With r2SCAN+rVV10, we obtain for the (11-1) surface plane of Hg8Cd3TiTe12 in P1, triclinic a surface formation energy of 0.35 J/m^2.
Calculations on the (100) surface plane of V2O2(OH)3 in Cm, monoclinic with r2SCAN+D4 (remark: may be polar) yield a surface formation energy of 0.91 J/m^2.
Calculations on the (0001) surface plane of BiGeTe3 in R-3, rhombohedral with r2SCAN+D4 yield a surface formation energy of 0.12 J/m^2.
Calculations on the (011) surface plane of Li2TeS3 in P21/c, monoclinic with r2SCAN+rVV10 yield a surface formation energy of 0.33 J/m^2.
Calculations on the (11-21) surface plane of V3C in P6322, hexagonal with r²SCAN yield a surface formation energy of 2.84 J/m^2.
With r²SCAN, we obtain for the (110) surface of CaGe4O9 in C2 (remark: may be polar) a surface formation energy of 1.22 J/m^2.
Calculations on the (10-10) surface plane of Zn2GaO2N in P63mc, hexagonal with r²SCAN yield a surface formation energy of 1.44 J/m^2.
With r²SCAN, we obtain for the (031) surface plane of Ti5Si4 in Pnma, orthorhombic a surface formation energy of 2.07 J/m^2.
With r²SCAN, we obtain for the (20-21) surface plane of BaPt5 in P6/mmm, hexagonal a surface formation energy of 1.46 J/m^2.
With r2SCAN+rVV10, we obtain for the (001) surface plane of SrIBr in Pnma, orthorhombic a surface formation energy of 0.19 J/m^2.
With r²SCAN, we obtain for the (110) surface plane of Y7MoNi8Bi8 in F-43m, cubic a surface formation energy of 1.04 J/m^2.
With r²SCAN, we obtain for the (001) surface plane of LiInGeO4 in Pnma, orthorhombic a surface formation energy of 1.12 J/m^2.
Calculations on the (103) surface plane of TlAgZn2S4 in I-42m, tetragonal with r²SCAN yield a surface formation energy of 0.48 J/m^2.
Calculations on the (10-10) surface of Zr2RuAl3 in P63/mmc with r²SCAN yield a surface formation energy of 1.74 J/m^2.
With r2SCAN+rVV10, we obtain for the (0001) surface plane of CaSnTeO6 in P312, trigonal (remark: may be polar) a surface formation energy of 2.26 J/m^2.
Calculations on the (10-11) surface of Ba8La15SbO32 in R-3m with r²SCAN yield a surface formation energy of 0.68 J/m^2.
Calculations on the (100) surface plane of cubic antiperovskite Ba3SbN with r²SCAN (remark: may be polar) yield a surface formation energy of 0.60 J/m^2.
Calculations on the (210) surface plane of YZrRu2 in P4/mmm, tetragonal with r2SCAN+rVV10 yield a surface formation energy of 2.42 J/m^2.
Calculations on the (221) surface of Mg2Zn11 in Pm-3 with r²SCAN yield a surface formation energy of 0.93 J/m^2.
Calculations on the (01-15) surface plane of Bi8Te3 in R-3m, rhombohedral with r2SCAN+rVV10 yield a surface formation energy of 0.49 J/m^2.
Calculations on the (100) surface plane of Ti7VN8 in Fm-3m, cubic with r2SCAN+rVV10 yield a surface formation energy of 1.79 J/m^2.
Calculations on the (100) surface plane of Ag7Cd16InGa8S32 in Cm, monoclinic with r²SCAN yield a surface formation energy of 0.39 J/m^2.
With r²SCAN, we obtain for the (100) surface plane of Ti3VO in Pm-3m, cubic a surface formation energy of 1.94 J/m^2.
With r2SCAN+rVV10, we obtain for the (102) surface plane of ZrCuSiAs-type LaZnAsO in P4/nmm, tetragonal a surface formation energy of 0.85 J/m^2.